compound & space group & case & theory & remark & result \\
\hline
Cl occupying the oxygen site in a-InGaZnO4 & - & for EF at the conduction band minimum and ½Cl2 and ½O2 reservoirs, at the oxygen site formerly bound to gallium at 1.83 and 1.85 Å and zinc at 1.96 Å & DD-PBE0 & a learned potential made the glass; not checked against measurements; one site in one model; the ion has left its site, so it's more like an interstitial near a neutral vacancy & energy required to form the defect in charge state -1 3.15 eV \\
Σ11 (554)/(-1-18)[1-10] asymmetric tilt grain boundary in bcc W & - & - & r2SCAN + Landauer transport & this method missed its lab check; may not be converged & area-specific resistance 1.91 fΩ m²; electron reflection coefficient R (mean), (554) side incidence 61.3 %; electron reflection coefficient R (mean), (-1-18) side incidence 63.0 %; Landauer–Büttiker conductance per unit area 0.3257 ×10¹⁵ S/m² \\
TiN(100) (clean surface) & - & tricarbonyl(trimethylenemethane)ruthenium adsorbed on a full inhibitor layer of benzenethiol (bound by PhSH → C6H5S* + ½ H2; 2.8 per nm²), slab cell with a surface area of 1.78 nm² & r2SCAN+rVV10 & not checked against measurements; its electronic state is in doubt & molecular adsorption energy, E(surface + molecule) − E(surface) − E(molecule) -0.53 eV \\
fluorinated rutile SnO2(110) (9.3 F/nm²) & - & reaction SnCl* + F* + HCl(g) → SnCl2* + HF(g) at a top Sn atom (originally bonded to 5 O and 1 F), A = 1.29 nm² per surface cell & r2SCAN+rVV10 & not checked against measurements; a state may be metastable; sensitive to the slab's thickness & energy change on ligand uptake 2.51 eV \\
gas-phase dissociative electron attachment e⁻ + In(allyl)2 → In(allyl)⁻ + allyl & - & - & r2SCAN-D4//ωB97X-D3(BJ) & not checked against measurements & thermodynamic threshold energy at 0 K -0.10 eV \\
bare Mo(110) surface & - & reaction Si(NCO)4 → Si(NCO)3* + NCO*, slab cell with a surface area of 1.12 nm² & r2SCAN+rVV10 & - & Si–N separation at the saddle point for the bond that breaks 2.68 Å; lower bound on ν_imag of the transition state 195 1/cm; ZPE correction to the transition-state energy, relative to the separated reactants -0.20 eV \\
surface reaction CH3NHCH2CH2_ads → CH3NHCH2CH_ads + H_ads on NiSi(111), Ni/Si termination & - & - & r2SCAN+rVV10//rev-vdW-DF2 & not checked against measurements & energy of reaction with all species adsorbed separately -0.36 eV \\
bare Ru(0001) surface & - & reaction Ru(cymene)(chd) → C16H21Ru* + H* (by C-H scission; Ru(cymene)(chd) = (1,3-cyclohexadiene)(p-cymene)ruthenium) at a full inhibitor layer of acetic acid (bound by AcOH → C2H3O2* + ½ H2; 7.6 per nm²), slab cell with a surface area of 1.57 nm² & r2SCAN+rVV10 & not checked against measurements; from a constrained structure, not a true saddle; the inhibitors move aside, over an unknown barrier & transition-state energy relative to the separated reactants 3.97 eV; ΔE‡ (from the adsorbed state) 4.55 eV; transition-state energy difference between the inhibited and uninhibited surfaces (inhibited − uninhibited, each at its best site) 6.34 eV \\
gas-phase H-loss channel [CH3CHF]⁺ → [CH3CF]⁺ + H & - & parent molecule: 1-fluoroethyl radical & ωB97M-V//ωB97X-D3(BJ) & not checked against measurements & dissociation energy at 0 K 4.86 eV \\
freestanding (-111)-oriented monoclinic HfO2 (P21/c) thin film with a thickness of 5 cation layers & - & 1 HF(ads) per side per cell, cell area 44 Å² & one-shot HSE06 on r2SCAN+rVV10 orbitals and geometries & not checked against measurements; sensitive to the arrangement of H; the k-mesh can miss a band edge & ionization energy of the surface with the higher vacuum level 8.32 eV; surface ionization potential on the side where the vacuum level lies lower 7.59 eV; electron affinity of the surface with the higher vacuum level 2.47 eV; E_vac − E_CBM on the side where the vacuum level is lower 1.75 eV; calculated bandgap (counting any surface states) 5.85 eV \\
p(2×2) buckled-dimer model of the bare Si0.5Ge0.5(100) surface & - & one impact of a neutral 25 eV Ar atom, incident along the normal, aimed at a point 0.1 Å from the middle of the widest gap between the top atoms, on a line that passes 0.51 Å from Ge 2.9 Å below the top and 1.52 Å from Ge 4.3 Å below the top, slab at 0 K, depths below the host's highest atom, negative above it & r2SCAN molecular dynamics & one trajectory, not a mean & projectile kinetic energy Ek at time 39.6 fs 5.19 eV; projectile kinetic energy Ek at time 43.7 fs 4.29 eV; projectile kinetic energy Ek at time 66.9 fs 6.45 eV; projectile kinetic energy Ek at time 107.3 fs 5.72 eV; projectile kinetic energy Ek at time 142.5 fs 6.67 eV; projectile kinetic energy Ek at time 165.4 fs 6.72 eV \\
an isolated pair of neutral I and Ir atoms & - & lowest electronic state found, positive if the Ir end is positive & scalar-relativistic r2SCAN & - & μ(R = 1.5 Å) 0.02 D; μ(R = 1.6 Å) 0.13 D; μ(R = 1.8 Å) 0.16 D; μ(R = 2 Å) 0.27 D; μ(R = 2.2 Å) 1.32 D \\
cerium-doped HfO2, monoclinic P21/c polymorph, 6.25% cation-site doping & - & zero pressure, one Hf30Ce2O64 SQS & r2SCAN+rVV10 & - & mass per unit volume 9.930 g/cm^3; effective infrared-active mode frequency 338 1/cm \\
ruthenium aluminide(2 1 0) & Pm-3m, cubic & unreconstructed stepped surface with (110) terraces, edge termination ranked second in stability by PBEsol at midpoint chemical potentials, minimum coordination number 8 (on Ru), Al-deficient by 0.5 atoms per period vs. bulk and terraces & PBEsol & not checked against measurements & WF 4.52 eV \\
clean ruthenium (0001) versus OH-terminated amorphous SiO2 (4.1 OH/nm²) & - & initial uptake of tris(tert-butoxy)(hydroxy)silane with no inhibitor, P_prec = 10 Pa & transition-state theory on optB88-vdW//r2SCAN+rVV10 (no better than guessing on published processes) & r2SCAN+rVV10 missed its lab check on sticking probabilities; first steps on ideal surfaces, not a film's selectivity; one patch of a glass that a learned potential made; the limits are for a further step that takes 1 s or no time; the slab has a lower form; this approach missed its lab check on selectivity & lower limit of log_10[R_uptake(Ru(0001))/R_uptake(SiO2)] at 250 °C 0.0; lower limit of log_10[R_uptake(Ru(0001))/R_uptake(SiO2)] at 350 °C 2.9; upper bound for the uptake rate on Ru(0001) relative to that on SiO2, as log10, at 250 °C 3.9; upper bound for the uptake rate on Ru(0001) relative to that on SiO2, as log10, at 350 °C 4.6 \\
NaSn2As2 & R-3m & r2SCAN structure & LAK + Boltzmann transport with a constant mean free path & the same calculation in r2SCAN missed its lab check; without dispersion, so weakly bound layers or chains may lie too far apart; the mean Hall coefficient's sign depends on the scattering that is assumed; so anisotropic that a polycrystal's value can lie far from the mean & weak-field ordinary Hall coefficient at 295 K with the magnetic field along the a axis 7.02 ×10⁻¹⁰ m³/C; ordinary weak-field Hall coefficient at 295 K with the field along the c axis (negative for electron-like carriers) 3.33 ×10⁻¹⁰ m³/C; low-field ordinary Hall constant at 295 K, averaged over field directions (positive if hole-like) 5.79 ×10⁻¹⁰ m³/C \\
4H-silicon carbide & P63mc, hexagonal & P–vacancy complex (P(Si)–Va(Si)), 4H polytype, charge 0, spin 3/2, on the hexagonal site of Si and the quasi-cubic site of Si, about Cs symmetry, nucleus: C with 3 Si at 1.83 to 1.84 Å, with the most spin & HSE06 & - & A_iso(¹³C) 41.1 MHz; dipolar part of the ¹³C hyperfine interaction, (A∥ − A_iso)/2 19.7 MHz; net spin within the atom's Voronoi cell 0.693 electrons; PAW-sphere s spin population of the atom 0.029 electrons; PAW-sphere p spin population of the atom 0.339 electrons \\
nickel disilicide(3 1 0) & Fm-3m, cubic & - & RPBE//rev-vdW-DF2 & not checked against measurements & surface formation energy 1.15 J/m^2 \\
a-InGaZnO (In:Ga:Zn = 2:1:2) & - & Ga atom (bonded to 4 O; 3.68 Å from the defect) at an O vacancy (charge +2; the missing O was bonded to 3 In; nearest metals In at 2.5 Å, In at 2.5 Å, In at 2.5 Å, In at 3.3 Å and Zn at 3.4 Å) & HSE06 on r2SCAN geometries & such values missed their lab check; a learned potential made the glass; includes a lasting rearrangement of the glass & ⁷¹Ga QCC (C_Q) -18.3 MHz \\
aqueous [TiF7]³⁻ & - & pentagonal bipyramidal, singlet & B3LYP-D4/C-PCM with no outer waters & - & largest harmonic vibrational wave number ν̃ 515 1/cm \\
isolated neutral He–Zn atom pair & - & interaction energy as a fraction of the bare internuclear repulsion, lowest state identified & scalar-relativistic r2SCAN & not checked against measurements & interatomic screening function at 0.25 Å separation 0.229; interatomic screening function at 0.3 Å separation 0.178; interatomic screening function at 0.35 Å separation 0.140; interatomic screening function at 0.4 Å separation 0.113; interatomic screening function at 0.45 Å separation 0.0928; interatomic screening function at 0.5 Å separation 0.0775 \\
amorphous SiO2 surface with 4.1 OH groups per nm² after Ru(tmm)(CO)3 reacts with O-H* to form O-Ru(CO)3(tmm·H)* & - & reaction Ru(CO)3(tmm·H)* + H2 → Ru(CO)2(tmm·H)(H2)* + CO, slab cell with a surface area of 1.45 nm² & r2SCAN+rVV10 & not checked against measurements; a lower path may exist; one patch of a glass that a learned potential made; the ligand could probably leave far faster unaided; the slab has a lower form & ΔE‡ (from the adsorbed state) 1.53 eV; transition-state energy relative to the separated reactants 1.43 eV \\
a regular Si-Si bond with added F near the interface of SiO2 on Si(001) & - & 0.2 Å into the amorphous SiO2 from interface 2 & r2SCAN & one site in one model; the passivant doesn't stay bonded at the defect; not checked against measurements & energy required to remove the F atom to a free neutral atom at fixed defect charge 0 3.64 eV; binding energy Eb with respect to a free F atom (EF at Si mid-gap, Eb > 0 if bound) 3.76 eV; dissociation energy to release a free F atom with the Fermi level at the CBM of Si (positive if bound) 4.14 eV \\
atomic Co adsorbed on Co/Si-terminated CoSi(100) precovered with 6.8 SiCl per nm² & - & lateral cell area: 1.17 nm² & rev-vdW-DF2 & the layer has a lower arrangement that the search missed & minimum bond length from adsorbed-species cobalt to surface silicon 2.21 Å; nearest-neighbor distance from adsorbate Co to surface Co 2.62 Å \\
reactant complex of the gas-phase protolysis MoOCl4 + (CH3)2NNH2 → MoO(CH3N(CH3)NH)Cl3 + HCl & - & total electron spin 0 & r2SCAN-D4//ωB97X-D3(BJ) & not checked against measurements & 298 K enthalpy referenced to the isolated reactants -76.7 kJ mol⁻¹ \\
clean Ge(001)-(2×1) & - & reaction Bi (adatom) + Ge (top layer) → Bi (top layer) + Ge (adatom) (an adatom's exchange into the top layer), lateral cell area of 2.56 nm² & transition-state theory on r2SCAN+rVV10 & not checked against measurements & log₁₀ of the first-order rate constant for barrier crossing at 300 °C, in s⁻¹ 5.3; log₁₀ of the first-order rate constant for barrier crossing at 400 °C, in s⁻¹ 6.4; log₁₀ of the first-order rate constant for barrier crossing at 500 °C, in s⁻¹ 7.2 \\
Al(CH3)3Cl* → Al(CH3)2Cl* + CH3* reaction on aluminum-terminated γ-TiAl(110) & - & - & RPBE//rev-vdW-DF2 & - & ETS − EIS, with the adsorbed reactant as initial state 0.47 eV \\
bare α-Al2O3(0001) & - & N atom (bonded to C and W, and to Al of the surface) of intact adsorbed W(NtBu)2(NMe2)2, coverage 0.73 per nm² & r2SCAN ΔSCF on r2SCAN+rVV10 geometries & not checked against measurements & core-level N 1s binding-energy shift (relative to N bonded to C and W in gaseous W(NtBu)2(NMe2)2) 0.77 eV; initial-state part of the N 1s shift (relative to N bonded to C and W in gaseous W(NtBu)2(NMe2)2) 1.61 eV; final-state (screening) part of the N 1s shift (relative to N bonded to C and W in gaseous W(NtBu)2(NMe2)2) -0.84 eV \\
the aqueous half-reaction [MoOF3(HF)(H2O)] + e⁻ ⇌ [MoF4(OH)(H2O)]⁻ & - & - & ωB97M-V/SMD//B3LYP-D4 with no outer waters and a literature proton hydration energy & this method missed its lab check; the method's mean absolute error on like measurements is 0.49 V & standard electrode potential relative to the standard hydrogen electrode (SHE) 0.43 V \\
amorphous In-Ga-Zn oxide (In:Ga:Zn = 3:1:1) & - & O atom (bonded to 1 In, 1 Ga and 2 Zn; 2.65 Å from the defect) at interstitial H (charge -1; as a hydroxyl; nearest metals Ga at 2.4 Å, Zn at 2.7 Å, Ga at 2.8 Å, Zn at 2.8 Å and Zn at 3.0 Å) & r2SCAN & not checked against measurements; a learned potential made the glass; it may ionize in a larger cell; metals trap two of the electrons, and in HSE06 such forms are almost never as stable as charge +1; includes a lasting rearrangement of the glass; without the cell's charged background, about 0.2 eV higher per unit of positive charge; with the core hole its sign may differ & initial-state O 1s core-level binding energy shift relative to the O average in the defect-free film 0.59 eV; O 1s BE shift (initial state only, same atom, defective minus pristine) -0.23 eV \\
a-InGaZnO (In:Ga:Zn = 1:4:1) & - & Ga atom (bonded to 4 O; 3.14 Å from the defect) at an O vacancy (charge +2; the missing O was bonded to 2 In and 1 Ga; nearest metals Ga at 2.2 Å, In at 2.5 Å, In at 2.6 Å, Ga at 3.1 Å and In at 3.4 Å) & LAK on r2SCAN geometries & such values missed their lab check; a learned potential made the glass & ⁷¹Ga QCC (C_Q) 28.7 MHz \\
disilicon dinitride oxide & Cmc21, orthorhombic & interstitial H, charge 0, spin 1/2, about Cs symmetry, nucleus: Si with 1 O at 1.62 Å and 3 N at 1.72 to 1.73 Å, 2.87 Å from the atom with the most spin, mean of 2 alike & r2SCAN on HSE06 geometries & this charge is never the stable one; the isotropic part lacks core polarization & ²⁹Si isotropic hyperfine coupling constant -1.55 MHz; ²⁹Si dipolar hyperfine coupling T (A∥ = a_iso + 2T) -0.56 MHz \\